Al₂NP [P-6m2] by rev-vdW-DF2 → formation energy -0.06 eV/atom
Ga₂InNi₆Mn₃ [P-3m1], +1.2% biaxial strain in the (0001) plane by DFT-PBEsol → net magnetic moment 1.02 μB/atom
Al₂InAs₃ [Imm2], on the lattice of InAl2P3 by DFT-PBEsol (remark: doubtful) → mean electronic relative permittivity 10.05, long-wavelength refractive index (mean over directions) 3.171
ordered Ta₀.₅Nb₀.₅O₂ [P2₁/c] by DFT (r2SCAN) → shortest distance from O to its first shell of neighbours 2.000 Å, longest distance from O to its first shell of neighbours 2.101 Å
TaScO₄ [Cmmm], -1.2% biaxial strain in the (001) plane by DFT-PBE → lowest optical phonon at the zone centre (negative if imaginary) -57.34 cm⁻¹, mean electronic relative permittivity 5.298
SrSnBr4 [P4/nmm], at 4 GPa by optB88-vdW → hole mass (harmonic mean over directions) 0.879 m_e
CoWP [Pnma], +5.4% shear strain between [001] and [100] by DFT-PBEsol → mean distance to the nearest neighbour 2.236 Å, shortest distance from Co to its first shell of neighbours 2.162 Å, longest distance from Co to its first shell of neighbours 2.338 Å
AlB₃As₄ [Imm2], at 3 GPa by r²SCAN+D3(BJ) (remark: doubtful: the average over energy may be far from the value at the Fermi level itself, and can even change the other way) → density of states within about 0.4 eV of the Fermi level 0.139 states/eV per atom
YSc4InN6 [C2] by DFT (r2SCAN) → mean electron effective mass 0.36 m_e
NbRuO₄ [Cmmm] by MACE-MPA-0 (machine-learned potential) → bulk modulus 203 GPa
SnSi₂O₆ [C2], -1.5% biaxial strain in the (001) plane by DFT-PBEsol → lattice constant a 9.044 Å, lattice constant b 4.792 Å, lattice constant c 5.718 Å, density 3.630 g/cm³, mean distance to the nearest neighbour 1.669 Å, shortest distance from O to its first shell of neighbours 1.630 Å
TaCrCN [Pmm2] by SevenNet-0 (machine-learned potential) → lowest optical phonon at the zone centre (negative if imaginary) 52.80 cm⁻¹
β-MoSi₂ [P6₂22], +2% biaxial strain in the (0001) plane by DFT-PBE → lowest optical phonon at the zone centre (negative if imaginary) 187.4 cm⁻¹
RuCoNi2Si8 [P2/m], -1% biaxial strain in the (001) plane by DFT-PBEsol → computed band gap 0.00 eV
fluorite-type HgF₂ by revPBE+D3 → shear modulus (Hill average) 26.71 GPa, Young's modulus (Hill average) 74.57 GPa, highest zone-centre vibration of the computed cell 390.9 cm⁻¹, Poisson's ratio (Hill average) 0.396, longitudinal speed of sound in a polycrystal 4.094 km/s, transverse speed of sound in a polycrystal 1.701 km/s
CrTaO4 [I41md], +3% biaxial strain in the (001) plane by DFT-PBEsol → strain normal to the (001) plane -2.038 %
Ga3Sb2PAs4 [R3m] by PBE+D3(BJ) → volume 26.4 Å³/atom
InCuTe₂ [R3m], -0.8% biaxial strain in the (0001) plane by DFT-PBEsol → lattice constant a 4.312 Å, lattice constant c 21.62 Å, density 6.204 g/cm³, mean distance to the nearest neighbour 2.606 Å, shortest distance from Te to its first shell of neighbours 2.535 Å, longest distance from Te to its first shell of neighbours 2.843 Å; vs experimental value: unstrained InCuTe2 (chalcopyrite, I-42d): density 6.1 g/cm³
B1 InSb, +1% biaxial strain in the (001) plane by DFT (r2SCAN) → density of states within about 0.2 eV of the Fermi level 0.617 states/eV per atom, mean Fermi velocity 9.707 10⁵ m/s, energy relative to the unstrained cell 2.155 meV/atom, mean in-plane stress, positive in tension 1.145 GPa
Fe5Co2Pd2Ni [Amm2] by DFT-PBEsol → volume 11.9 Å³/atom
VHfO₄ [P-4m2] by DFT-PBEsol → volume 9.9 Å³/atom
ordered HfTa₀.₅Nb₀.₅C₂ [C2/m], +1.5% biaxial strain in the (001) plane by DFT (r2SCAN) → density of states within about 0.2 eV of the Fermi level 0.293 states/eV per atom, energy relative to the unstrained cell 10.36 meV/atom, mean in-plane stress, positive in tension 9.211 GPa
V₆PN₂ [P-31m], +6.75% shear strain between [11-20] and [1-100] by MACE-MPA-0 (machine-learned potential) → energy relative to the unstrained cell 9.381 meV/atom, shear stress 3.745 GPa
GeSi₂ [P-3m1], +1% biaxial strain in the (0001) plane by GW (G0W0 from PBEsol) → computed smallest direct gap 1.467 eV